DFT results

Formula, System, Method, Remark, C 1s core-level shift with respect to C bound to 2 O and another C in gaseous AcOH [eV], Final-state contribution to the C 1s core-level shift relative to C bonded to 2 O and C in gas-phase AcOH [eV]
"hydroxylated α-cristobalite SiO₂(101) (single silanols, 4.9 OH/nm²)", "C atom (in C8H19HfN2O2; bonded to 2 O and C) of the adsorbed product of the step O-Hf(NEtMe)3* + AcOH → O-Hf(NEtMe)2(OAc)* + HNEtMe (earlier: Hf(NEtMe)4 binds at O-H and loses NEtMe as HNEtMe), adsorption density 0.61 nm⁻²", r²SCAN ΔSCF on r²SCAN+rVV10 geometries, "not checked against measurements; the product may have lower forms; less sure, as electrons probably drifted into a level that the hole pulls down", -1.25, -1.86